Calculated properties

C2 In1 Mg1 Ti4 [P-6m2] / r2SCAN / interband ε2 (3 eV): 14 / interband ε2 (5 eV): 10
Cu1 Hf2 Ni2 [P4/mbm] / r2SCAN / interband ε2 (0.5 eV): 82 / interband ε2 (0.75 eV): 59 / interband ε2 (1 eV): 28 / interband ε2 (1.25 eV): 21 / interband ε2 (1.5 eV): 17 / interband ε2 (2 eV): 22
Ag1 Pd1 Pt1 Sn1 [F-43m] / r2SCAN / interband ε2 (0.5 eV): 68 / interband ε2 (0.75 eV): 16 / interband ε2 (1 eV): 5.9 / interband ε2 (1.25 eV): 3.1 / interband ε2 (1.5 eV): 2.7 / interband ε2 (2 eV): 6.4
Cu1 Pd2 Ti1 [I4/mmm] / r2SCAN / interband ε2 (3 eV): 21 / interband ε2 (5 eV): 6.2
P2 Se1 Y3 [Immm] / r2SCAN / interband ε2 (0.5 eV): 1.7 / interband ε2 (0.75 eV): 1.2 / interband ε2 (1 eV): 0.69 / interband ε2 (1.25 eV): 0.41 / interband ε2 (1.5 eV): 0.30 / interband ε2 (2 eV): 2.4
SrInAs [Pnma] / r2SCAN+rVV10 / interband ε2 (3 eV): 15 / interband ε2 (5 eV): 6.8
Cu5Ag2 [I4/mmm] / r2SCAN / interband ε2 (0.5 eV): 17 / interband ε2 (0.75 eV): 16 / interband ε2 (1 eV): 8.0 / interband ε2 (1.25 eV): 3.1 / interband ε2 (1.5 eV): 1.9 / interband ε2 (2 eV): 5.7
Ba1 Ga1 In2 Ru1 [P4/mmm] / r2SCAN / interband ε2 (0.5 eV): 0.73 / interband ε2 (0.75 eV): 4.2 / interband ε2 (1 eV): 9.4 / interband ε2 (1.25 eV): 10 / interband ε2 (1.5 eV): 12 / interband ε2 (2 eV): 20
In1 Mg5 Sn2 [Immm] / r2SCAN / interband ε2 (0.5 eV): 105 / interband ε2 (0.75 eV): 76 / interband ε2 (1 eV): 45 / interband ε2 (1.25 eV): 31 / interband ε2 (1.5 eV): 31 / interband ε2 (2 eV): 25
Ca1 Ga4 Pt2 Y1 [Amm2] / r2SCAN / interband ε2 (0.5 eV): 36 / interband ε2 (0.75 eV): 28 / interband ε2 (1 eV): 28 / interband ε2 (1.25 eV): 20 / interband ε2 (1.5 eV): 17 / interband ε2 (2 eV): 20
LaNi4As3 [P4/mmm] / r2SCAN / interband ε2 (0.5 eV): 76 / interband ε2 (0.75 eV): 43 / interband ε2 (1 eV): 27 / interband ε2 (1.25 eV): 20 / interband ε2 (1.5 eV): 17 / interband ε2 (2 eV): 13
Al1 C1 La2 Y1 [P4/mmm] / r2SCAN / interband ε2 (3 eV): 11 / interband ε2 (5 eV): 7.7
InTaI6 [C2/m] / r2SCAN+rVV10 / interband ε2 (3 eV): 4.7 / interband ε2 (5 eV): 4.3
BiIn4Te3 [I4/mmm] / r2SCAN+rVV10 / interband ε2 (3 eV): 14 / interband ε2 (5 eV): 5.8
In3 Pd1 Rh1 Ti3 [P-6] / r2SCAN / interband ε2 (3 eV): 15 / interband ε2 (5 eV): 9.5
Nb8 Rh1 Ta2 [C2/m] / r2SCAN / interband ε2 (3 eV): 18 / interband ε2 (5 eV): 17
Rh1 Sc6 Se2 [P-62m] / r2SCAN / interband ε2 (0.5 eV): 60 / interband ε2 (0.75 eV): 42 / interband ε2 (1 eV): 28 / interband ε2 (1.25 eV): 32 / interband ε2 (1.5 eV): 25 / interband ε2 (2 eV): 15
In1 Rb2 Sb2 [C2/m] / r2SCAN+rVV10 / interband ε2 (0.5 eV): 3.0 / interband ε2 (0.75 eV): 3.3 / interband ε2 (1 eV): 3.3 / interband ε2 (1.25 eV): 3.6 / interband ε2 (1.5 eV): 4.9 / interband ε2 (2 eV): 8.3
Ag10 Al2 La1 [Fmmm] / r2SCAN / interband ε2 (3 eV): 5.9 / interband ε2 (5 eV): 4.9
Ir1 Si3 Y3 [C2/m] / r2SCAN / interband ε2 (0.5 eV): 56 / interband ε2 (0.75 eV): 32 / interband ε2 (1 eV): 23 / interband ε2 (1.25 eV): 19 / interband ε2 (1.5 eV): 15 / interband ε2 (2 eV): 12
In1 Pt9 Ta2 [P4/mmm] / r2SCAN / interband ε2 (0.5 eV): 22 / interband ε2 (0.75 eV): 21 / interband ε2 (1 eV): 25 / interband ε2 (1.25 eV): 39 / interband ε2 (1.5 eV): 34 / interband ε2 (2 eV): 30
Al2 Hf1 Pd8 [Immm] / r2SCAN / interband ε2 (3 eV): 16 / interband ε2 (5 eV): 6.7
La2 Pd5 Pt5 [Pmmm] / r2SCAN / interband ε2 (3 eV): 13 / interband ε2 (5 eV): 7.9
La4YSc3Se8 [R-3m] / r2SCAN / interband ε2 (3 eV): 1.6 / interband ε2 (5 eV): 7.6